CH3NCH(a) → CH3N(a) + CH(a), θ-CuAl2(001), Al termination; harmonic transition-state theory on RPBE//rev-vdW-DF2; log10 of the forward rate coefficient in s⁻¹ at 200 °C 1.7; log10 of the forward rate coefficient in s⁻¹ at 300 °C 3.7; log10 of the forward rate coefficient in s⁻¹ at 400 °C 5.1; log10 k_b (s⁻¹ per site, unit coverages) at 300 °C -6.9